DFT results

crystal & space group & case & method & remark & result \\
\hline
monoclinic K₂MgZrSe₂S₂ & #10 & - & DFT (PBEsol) & doubtful & static εr 31.2 \\
monoclinic BaSrPdAg & #5 & - & DFT-LDA & - & calculated electronic band gap 0.00 eV \\
tetragonal Mg₂AuGaSe₄(100) surface & #121 & slab thickness = 11.9 Å & DFT-LDA & - & electron affinity (EA) 4.92 eV \\
hexagonal BaMgCu₂(10-10) surface & #194 & slab thickness = 7.8 Å & r2SCAN meta-GGA & doubtful & DOS near EF (about ±0.2 eV) 0.454 states/eV per atom \\
monoclinic Pd₂GeSi(100) surface & #4 & slab thickness = 4.9 Å & BLYP & - & calculated electronic band gap 0.00 eV \\
trigonal Ca₂MgO₃(11-20) surface & #164 & slab thickness = 8.1 Å & rev-vdW-DF2 & - & calculated electronic band gap 2.00 eV \\
cubic Ag₇In & #225 & substitutional Zn impurity at the In site, substitution level 1/4 & HSE06 hybrid DFT & - & DOS near EF (about ±0.4 eV) 0.211 states/eV per atom \\
trigonal MgLaNi₂Si₂ & #164 & neutral Mg-on-La antisite defect, vs. pure elements, 24 atoms/cell & DFT (PBEsol) & - & defect formation enthalpy ΔHf 2.37 eV \\
rhombohedral Hf₂CSe(11-20) surface & #160 & slab thickness = 5.1 Å & DFT (PBEsol) & - & DOS near EF (about ±0.2 eV) 0.540 states/eV per atom \\
tetragonal Y₂Pt₄AgAl₃ & #115 & - & DFT (PBEsol) & - & elastic stiffness constant C33 179.9 GPa; elastic stiffness constant C44 37.92 GPa; Voigt-Reuss-Hill Poisson ratio ν_VRH 0.380 \\
hexagonal Mg₂Mo₃O₈ & #186 & substitutional Mn impurity at the Mg site (4-fold site), substitution level 1/4 & r²SCAN+rVV10 & doubtful: it includes the strain energy of another functional's geometry & ΔE_sub 1.28 eV \\
monoclinic La₂Zn₂In₃ & #11 & substitutional Au impurity at the Zn site, substitution level 1/8 & vdW-DF2 & - & DOS near EF (about ±0.4 eV) 0.594 states/eV per atom \\